First-principles data

MnNiRh2 (P4/mmm) was studied in DFT (r2SCAN), where its volume-normalised absorption cross-section of a small spherical particle in water over 400–700 nm equals 11 μm²/μm³ and its volume-normalised absorption cross-section of a small spherical particle in water over 700–1350 nm equals 2.7 μm²/μm³.
Within DFT (r2SCAN), orthorhombic SrLa2Mg intermetallic (No. 71) is found to have a D(EF) of 1.07 per eV per atom.
hexagonal barium gold tin arsenide Ba2Au2SnAs (No. 187) was studied in DFT (r2SCAN), where its shortest Au–As bond length equals 2.69 Å, its shortest Au–Sn bond length equals 2.69 Å and its shortest Ba–Au bond length equals 3.50 Å.
monoclinic cesium magnesium vanadium chloride CsMgVCl6 (No. 5) was studied in r2SCAN+U+rVV10 shifted to the HSE06 gap, where its long-wavelength limit of the optical refractive index n∞ equals 1.67, its electronic dielectric constant equals 2.79, its real part of the complex refractive index at 589 nm equals 1.70, its long-wavelength birefringence equals 0.011, its optical birefringence at 589 nm equals 0.015 and its Abbe number Vd equals 29.
Within r2SCAN+U, starovaite (KCu5V3O13) is found to have a principal component of the electric field gradient at the potassium site of -0.86 ×10²¹ V/m², a K quadrupolar asymmetry parameter ηQ of 0.42, a K quadrupolar coupling constant CQ (absolute value) of 1.26 MHz and a highest ν_NQR(K) of 0.649 MHz.
KEuPS4 (Pnma) was studied in r2SCAN+rVV10, where its average QTAIM atomic volume of K equals 22.0 Å³, its average QTAIM atomic volume of Eu equals 19.8 Å³, its average QTAIM atomic volume of P equals 9.8 Å³ and its average QTAIM atomic volume of S equals 30.9 Å³.
orthorhombic scandium gallium sulfide ScGaS3 (No. 62) was studied in DFT (r2SCAN), where its elastic stiffness constant C44 equals 18.6 GPa, its elastic stiffness constant C55 equals 26.8 GPa and its elastic stiffness constant C66 equals 20.9 GPa.
tetragonal sodium yttrium fluoride NaYF4 (No. 123) was studied in r2SCAN shifted to the HSE06 gap, where its direct absorption edge (α = 1 μm⁻¹) equals 9.96 eV, its calculated blueshift of the absorption onset from the bandgap equals 0.76 eV, its direct absorption edge (α = 10 μm⁻¹) equals 10.19 eV, its direct contribution to the absorption coefficient at 589 nm equals 0.00 per μm and its ideal PCE at 0.5 μm absorber thickness (direct transitions only) equals 0.0 %.
Within r2SCAN+U, monoclinic NiGa2GeO6 (No. 15) is found to have a magnetization M of 0.0 μB/atom.
orthorhombic CoIr3 intermetallic (No. 25) was studied in DFT (r2SCAN), where its net magnetization equals 0.64 T and its spin polarization ratio at the Fermi level equals -25 %.
orthorhombic praseodymium nickel germanide PrNiGe3 (No. 65) was studied in DFT (r2SCAN), where its plasma energy equals 3.89 eV, its vF,rms equals 6.52 ×10⁵ m/s, its electrical resistivity times electron MFP equals 22.5 ×10⁻¹⁶ Ω m², its lowest plasma frequency ωp equals 2.43 eV, its ωp,max equals 4.54 eV and its product of resistivity and electron mean free path along the most favourable axis equals 16.7 ×10⁻¹⁶ Ω m².
Within DFT (r2SCAN), trigonal lithium rhodium silicide LiRh3Si2 (No. 164) is found to have a Rh 4d PDOS per atom integrated over occupied states of 8.5, a centre of gravity of the occupied Rh 4d states with respect to the Fermi energy of -3.79 eV, a Si 3p PDOS per atom integrated over occupied states of 2.7 and a centre of gravity of the occupied Si 3p states with respect to the Fermi energy of -5.34 eV.
PaNbMoO6 (P-31c) was studied in r2SCAN+U shifted to the HSE06 gap, where its no(589 nm) equals 2.56 and its index of refraction along c at a wavelength of 589 nm equals 2.09.
Within DFT (r2SCAN), monoclinic AgCu2TeS (No. 11) is found to have a D(EF) of 0.49 per eV per atom.
Within DFT (r2SCAN), tetragonal Co4Rh3 intermetallic (No. 139) is found to have a D(EF) of 0.92 per eV per atom.
hexagonal yttrium iridium germanide Y6IrGe2 (No. 189) was studied in DFT (r2SCAN), where its net magnetization equals 0.079 T and its spin polarization ratio at the Fermi level equals 74 %.
monoclinic rubidium promethium actinium telluride Rb3Pm2AcTe6 (No. 12) was studied in r2SCAN+rVV10 (remark: 4f levels left out), where its formation energy relative to the convex hull equals 6 meV/atom and its calculated density equals 5.34 g cm⁻³.
orthorhombic FeIn2SbO7 (No. 74) was studied in r2SCAN+U, where its shortest Sb–O bond length equals 1.95 Å, its shortest Fe–O bond length equals 2.01 Å and its shortest In–O bond length equals 2.13 Å.
monoclinic Fe3Cr2Si3O12 (No. 9) was studied in r2SCAN+U, where its elastic stiffness constant C44 equals 92.9 GPa, its elastic stiffness constant C55 equals 68.4 GPa, its elastic stiffness constant C66 equals 69.1 GPa, its elastic stiffness constant C15 equals 1.2 GPa, its elastic stiffness constant C25 equals 0.7 GPa and its elastic stiffness constant C35 equals 1.5 GPa.
rhombohedral Ta2V3Mo intermetallic (No. 166) was studied in DFT (r2SCAN), where its real part ε1 of the complex permittivity for 633 nm light equals 5.9 and its imaginary permittivity ε″ at 633 nm equals 39.
triclinic C16H11Cl7CoN3 (No. 2) was studied in r2SCAN+rVV10, where its average partial charge on cobalt by Bader partitioning equals 1.26 e, its average partial charge on carbon by Bader partitioning equals 0.22 e, its average partial charge on nitrogen by Bader partitioning equals -1.27 e, its average partial charge on hydrogen by Bader partitioning equals 0.13 e and its average partial charge on chlorine by Bader partitioning equals -0.35 e.
C5H4NO3PSn (P21/c) was studied in r2SCAN+rVV10 shifted to the HSE06 gap, where its long-wavelength limit of the optical refractive index n∞ equals 1.80, its electronic dielectric constant equals 3.22, its real part of the complex refractive index at 589 nm equals 1.84, its long-wavelength birefringence equals 0.201, its optical birefringence at 589 nm equals 0.219 and its Abbe number Vd equals 24.
monoclinic magnesium cobalt oxide Mg5CoO6 (No. 12) was studied in r2SCAN+U, where its dE_g/dP equals -7.0 meV/GPa, its calculated V(dE_g/dV) equals 1.20 eV, its calculated hydrostatic deformation potential of the lowest direct gap (dE/d ln V) equals 1.16 eV, its logarithmic volume derivative of the magnetic moment equals 0.00 and its bulk modulus of elasticity equals 171 GPa.
monoclinic Ca3Ag3Sn intermetallic (No. 12) was studied in DFT (r2SCAN), where its principal component of the electric field gradient at the tin site equals 7.77 ×10²¹ V/m² and its Sn quadrupolar asymmetry parameter ηQ equals 0.35.